an N vacancy with added 2 H near the interface of SiO2 on GaN(1-100), 0.5 Å into the GaN from interface 1
functional: r²SCAN
remark: one site in one model; shallow levels aren't counted; the passivant doesn't stay bonded at the defect; the defect moves or rebonds away from this site; includes a wider rearrangement of the stack
stable charge with the Fermi level at the VBM of GaN: 3 e

N dangling bond (backed by three Ga) with added F near the interface of Al2O3 on GaN(0001), in the GaN, 1.3 Å away from interface 2 with Al2O3, nitrogen face (000-1)
functional: HSE06
remark: one site in one model; shallow levels aren't counted; a lower structure may be missing; the passivant doesn't stay bonded at the defect; the defect moves or rebonds away from this site
stable charge with the Fermi level at the VBM of GaN: 0.00 e
stable charge with the Fermi level at the CBM of GaN: -2 e